Calculations on orthorhombic Au₂SnBi(100) [Pmmn, #59] (11.0 Å thick film) with HSE06 (remark: doubtful) yield an electronic DOS in a window of about ±0.2 eV centered on the Fermi energy of 0.337 states/eV per atom.
With LDA, we obtain for oP10-iron tetraboride(001) (9.0 Å thick film) an electronic DOS in a window of about ±0.2 eV centered on the Fermi energy of 0.267 states/eV per atom, a degree of spin polarisation around E_F of -8.29 % and a maximum local spin moment of 0.889 Bohr magnetons.
With vdW-DF3-opt1, we obtain for tetragonal YOs₂Si₂(100) [I4/mmm, #139] (4.1 Å thick film) an electronic DOS in a window of about ±0.2 eV centered on the Fermi energy of 0.992 states/eV per atom.
With HSE06, we obtain for the (100) surface of LaPtGe3 [P2/m] (17.0 Å film) an electronic DOS in a window of about ±0.2 eV centered on the Fermi energy of 0.290 states/eV per atom.
With r²SCAN, we obtain for tetragonal Nb₆NiCu(100) [I4/mmm, #139] (11.6 Å thick film) an electronic DOS in a window of about ±0.2 eV centered on the Fermi energy of 1.061 states/eV per atom.
With r2SCAN+rVV10, we obtain for Zr2CoGa [P21/m] an electronic DOS in a window of about ±0.2 eV centered on the Fermi energy of 0.696 states/eV per atom.
With r²SCAN, we obtain for tetragonal Sc₃Ir₂Zn(101) [P4/mmm, #123] (12.1 Å thick film) an electronic DOS in a window of about ±0.2 eV centered on the Fermi energy of 0.568 states/eV per atom.
With LDA, we obtain for a 2D sheet of rhombohedral InSb₂Se [R3m, #160] (2 layers thick) an electronic DOS in a window of about ±0.2 eV centered on the Fermi energy of 0.384 states/eV per atom.
With r2SCAN+rVV10, we obtain for monoclinic ScNi₈P₂(001) [C2/m, #12] (13.4 Å thick film) an electronic DOS in a window of about ±0.2 eV centered on the Fermi energy of 0.652 states/eV per atom.
Calculations on orthorhombic VIr₅(100) [Cmmm, #65] (3.8 Å thick film) with HSE12+SOC yield an electronic DOS in a window of about ±0.2 eV centered on the Fermi energy of 0.864 states/eV per atom.
Calculations on a (001) thin film of TaMo (~11 Å slab cut parallel to {110} of the cubic parent structure, with Ti occupying the outermost Ta sites) with r²SCAN yield an electronic DOS in a window of about ±0.2 eV centered on the Fermi energy of 1.062 states/eV per atom.
With SCAN+rVV10, we obtain for orthorhombic LaAuGaAl₂(100) [Imm2, #44] (8.6 Å thick film) an electronic DOS in a window of about ±0.2 eV centered on the Fermi energy of 0.552 states/eV per atom.
With HSE06, we obtain for tetragonal ScZrS(100) [P4/nmm, #129] (5.4 Å thick film) an electronic DOS in a window of about ±0.2 eV centered on the Fermi energy of 0.541 states/eV per atom.
With optB86b-vdW, we obtain for hcp calcium metal an electronic DOS in a window of about ±0.2 eV centered on the Fermi energy of 1.395 states/eV per atom and a mean Fermi speed of 3.265 10⁵ m/s.
Calculations on Sc3Ga [Pm-3m] with WC yield an electronic DOS in a window of about ±0.2 eV centered on the Fermi energy of 1.616 states/eV per atom and a mean Fermi speed of 1.959 10⁵ m/s.
Calculations on the (100) surface of NbAuAl [I4mm] (8.9 Å film) with PBEsol yield an electronic DOS in a window of about ±0.2 eV centered on the Fermi energy of 0.589 states/eV per atom.
With PBEsol, we obtain for monoclinic tungsten diarsenide(010) [C2/m, #12] (4.9 Å thick film) an electronic DOS in a window of about ±0.2 eV centered on the Fermi energy of 0.584 states/eV per atom.
Calculations on the (0001) surface of Mg6IrPd2 [P-3m1] (8.5 Å film) with optB86b-vdW (remark: doubtful) yield an electronic DOS in a window of about ±0.2 eV centered on the Fermi energy of 0.413 states/eV per atom.
Calculations on orthorhombic FeCoSi(010) [Pnma, #62] (3.7 Å thick film) with HSE06 yield an electronic DOS in a window of about ±0.2 eV centered on the Fermi energy of 0.250 states/eV per atom, a degree of spin polarisation around E_F of 19.39 % and a maximum local spin moment of 3.109 Bohr magnetons.
Calculations on a (0001) thin film of NbAu₄ (~12 Å slab cut parallel to {111} of the cubic parent structure, with Hg occupying the outermost Au sites) with HSEsol yield an electronic DOS in a window of about ±0.2 eV centered on the Fermi energy of 0.420 states/eV per atom.
With HSE06, we obtain for a (001) thin film of ScZr₂Fe (roughly 8 angstroms thick, using the ordered phase's crystallographic axes) an electronic DOS in a window of about ±0.2 eV centered on the Fermi energy of 0.898 states/eV per atom.
With PBEsol+SOC, we obtain for LiErS2 [R-3m] an electronic DOS in a window of about ±0.2 eV centered on the Fermi energy of 1.104 states/eV per atom, a maximum local spin moment of 2.602 Bohr magnetons and a maximum on-site orbital magnetic moment (absolute value) of 3.212 Bohr magnetons.
With TM, we obtain for a sheet of CuClI [C2/m] (2 layers) an electronic DOS in a window of about ±0.2 eV centered on the Fermi energy of 0.646 states/eV per atom.
Calculations on hexagonal RhNi₃(101̄0) [P6₃/mmc, #194] (8.8 Å thick film) with TM yield an electronic DOS in a window of about ±0.2 eV centered on the Fermi energy of 1.518 states/eV per atom, a degree of spin polarisation around E_F of -71.71 % and a maximum local spin moment of 0.923 Bohr magnetons.
With PBEsol, we obtain for tetragonal HfAgGe₂ [P4/nmm, #129] an electronic DOS in a window of about ±0.2 eV centered on the Fermi energy of 0.391 states/eV per atom.
Calculations on tetragonal Sc₅Ni₄Zn [P4/mmm, #123] with r²SCAN yield an electronic DOS in a window of about ±0.2 eV centered on the Fermi energy of 0.676 states/eV per atom.
With AM05, we obtain for hexagonal Ti₃Ru₂Sn₃(101̄0) [P6̄2m, #189] (6.3 Å thick film) an electronic DOS in a window of about ±0.2 eV centered on the Fermi energy of 0.882 states/eV per atom.
With PBEsol, we obtain for the (110) surface of Nb5Pd4As4 [I4/m] (14.8 Å film) an electronic DOS in a window of about ±0.2 eV centered on the Fermi energy of 0.487 states/eV per atom.
Calculations on tetragonal Ti₂CoPd(110) [P4/mmm, #123] (4.0 Å thick film) with PBEsol yield an electronic DOS in a window of about ±0.2 eV centered on the Fermi energy of 1.232 states/eV per atom, a degree of spin polarisation around E_F of 0.00 % and a maximum local spin moment of 0.053 Bohr magnetons.
With optB86b-vdW, we obtain for a (001) thin film of TaPt₂ (~10 Å thick) an electronic DOS in a window of about ±0.2 eV centered on the Fermi energy of 0.583 states/eV per atom.
Calculations on tetragonal InSn₃Se₄(110) [P4/mmm, #123] (5.9 Å thick film) with r²SCAN yield an electronic DOS in a window of about ±0.2 eV centered on the Fermi energy of 0.156 states/eV per atom.
Calculations on tetragonal CrCo₅Al₄(110) [P4/mmm, #123] (6.0 Å thick film) with PBEsol yield an electronic DOS in a window of about ±0.2 eV centered on the Fermi energy of 0.867 states/eV per atom, a degree of spin polarisation around E_F of 18.56 % and a maximum local spin moment of 1.821 Bohr magnetons.